Simulation summary

amorphous Co65Al35, melt-quenched, begun with parallel moments, atoms at rest by PBEsol + Kubo-Greenwood (remark: this method missed its lab check on glasses; one sample is partly crystalline; a learned potential made the glass) -> residual resistivity of one spin channel alone (spin parallel to the starting moments) 170 μΩ cm, residual resistivity of one spin channel alone (spin antiparallel to the starting moments) 310 μΩ cm
FeSi2 (iron disilicide) (P4/mmm, tetragonal), random distribution of Fe on the Si sublattice, 9% of Si sites or 6.2 defects per 100 total sites, initial magnetic moments parallel, no phonons, isotropic average by LDA + Kubo-Greenwood on PBEsol geometries (remark: not checked against measurements; the true value may be far higher, owing to localization; the host has few or slow carriers, so it may be off severalfold; functionals differ widely on it) -> single-spin-channel residual resistivity ρ0 (spin parallel to the initial magnetisation) 660 uOhm cm, single-spin-channel residual resistivity ρ0 (spin antiparallel to the initial magnetisation) 630 uOhm cm
Co (cobalt) (P63/mmc, hexagonal), random distribution of Si on the Co sublattice, c = 12.0/100 per lattice site, FM starting guess, static ions, averaged over current directions by LDA + Kubo-Greenwood on PBEsol geometries (remark: not checked against measurements) -> single-spin-channel residual resistivity ρ0 (spin parallel to the initial magnetisation) 61 uOhm cm, single-spin-channel residual resistivity ρ0 (spin antiparallel to the initial magnetisation) 200 uOhm cm
Os2Al3 (I4/mmm, tetragonal), random distribution of Os on the Al sublattice, 10% of Al sites or 6.0 defects per 100 total sites, initial magnetic moments parallel, no phonons, isotropic average by r2SCAN + Kubo-Greenwood on PBEsol geometries (remark: not checked against measurements; over 15% unsure, as the sampled cells differ; some moments ended antiparallel, which may not be the lowest order; this functional tends to overestimate metals' moments) -> single-spin-channel residual resistivity ρ0 (spin parallel to the initial magnetisation) 470 uOhm cm, single-spin-channel residual resistivity ρ0 (spin antiparallel to the initial magnetisation) 460 uOhm cm
CoAl (cobalt aluminide) (Pm-3m, cubic), random distribution of Co on the Al sublattice, 24% of Al sites or 11.8 defects per 100 total sites, initial magnetic moments parallel, no phonons, isotropic average by r2SCAN + Kubo-Greenwood on PBEsol geometries (remark: not checked against measurements; functionals differ widely on it; this functional tends to overestimate metals' moments) -> single-spin-channel residual resistivity ρ0 (spin parallel to the initial magnetisation) 51 uOhm cm, single-spin-channel residual resistivity ρ0 (spin antiparallel to the initial magnetisation) 2000 uOhm cm